Calculated properties

aqueous H2O2/F⁻ oxidation of the Ge-H bond of GeH3-H, microsolvated by 3 additional waters, 1 M etchant with its components preassociated, oxidation in a single step
functional: PBE0-D3(BJ)/SMD//B3LYP-D4
remark: this method missed its lab check; another saddle is lower in this method; ωB97M-V's barriers for Ge and SiGe are far above those from measured etch rates
largest free energy barrier at 25 °C measured from the reactants or any preceding minimum: 153.4 kJ mol⁻¹
log10 of the per-bond transition state theory rate in s⁻¹ at 25 °C with 1 M preformed etchant complex: -14.1

the aqueous oxidation of the Si-Si bond of SiF3-SiH2F (a cluster model of silicon) by H2O2, 3 further explicit waters, etchant at 1 mol/L, multistep oxidation
functional: DLPNO-CCSD(T)/CBS//B3LYP-D4 plus ωB97M-V/SMD solvation
remark: this method missed its lab check
largest free energy barrier at 25 °C measured from the reactants or any preceding minimum: 44.1 kJ mol⁻¹
log10 of the Eyring rate constant per bond (s⁻¹) at 25 °C and 1 M etchant: 5.1